Ba2Te3 (space group #2), hole carriers | r²SCAN with spin–orbit coupling (remark: The undoped crystal's own electrons and holes change the coefficient by 10 μV/K or more up to 10¹⁸ per cm³ at 900 K, and the second set's often at heavier doping and lower temperature too. Those values hang on the gap, and on giving electrons and holes the same relaxation time. r2SCAN usually makes a gap too narrow. HSE06 gives these bands a gap of 1.41 eV) | S at carrier concentration 1e+18 cm⁻³ and T = 600 K 684 μV/K | S at carrier concentration 1e+19 cm⁻³ and T = 600 K 486 μV/K | S at carrier concentration 1e+20 cm⁻³ and T = 600 K 291 μV/K | S at carrier concentration 1e+21 cm⁻³ and T = 600 K 116 μV/K
cubic K2PtBr6 (space group Fm-3m), electrons | r²SCAN with spin–orbit coupling (remark: The undoped crystal's own electrons and holes change the coefficient by 10 μV/K or more up to 10¹⁸ per cm³ at 900 K, and the second set's often at heavier doping and lower temperature too. Those values hang on the gap, and on giving electrons and holes the same relaxation time. r2SCAN usually makes a gap too narrow. HSE06 gives these bands a gap of 1.94 eV) | S at carrier concentration 1e+18 cm⁻³ and T = 600 K -580 μV/K | S at carrier concentration 1e+19 cm⁻³ and T = 600 K -383 μV/K | S at carrier concentration 1e+20 cm⁻³ and T = 600 K -195 μV/K | S at carrier concentration 1e+21 cm⁻³ and T = 600 K -58 μV/K
tungsten dichloride dioxide (space group #26), conduction electrons | r²SCAN with spin–orbit coupling | S at carrier concentration 1e+18 cm⁻³ and T = 600 K -594 μV/K | S at carrier concentration 1e+19 cm⁻³ and T = 600 K -396 μV/K | S at carrier concentration 1e+20 cm⁻³ and T = 600 K -199 μV/K | S at carrier concentration 1e+21 cm⁻³ and T = 600 K -51 μV/K
Mg2B24C (space group #118), hole carriers | HSE06 with spin–orbit coupling | S at carrier concentration 1e+18 cm⁻³ and T = 600 K 715 μV/K | S at carrier concentration 1e+19 cm⁻³ and T = 600 K 517 μV/K | S at carrier concentration 1e+20 cm⁻³ and T = 600 K 321 μV/K | S at carrier concentration 1e+21 cm⁻³ and T = 600 K 133 μV/K